## wurtzite zinc oxide, Ag-on-Zn substitution adjacent to a N-on-O substitution (AgZn–NO), charge +2, spin 1, about Cs symmetry, nucleus: Zn with 3 O at 1.91 to 1.93 Å and 1 N at 2.05 Å, 2.05 Å from the atom with the most spin
r²SCAN on HSE06 geometries results
quadrupole coupling constant of ⁶⁷Zn: 35.1 MHz
net unpaired spin inside the atomic Voronoi polyhedron: 0.049 electrons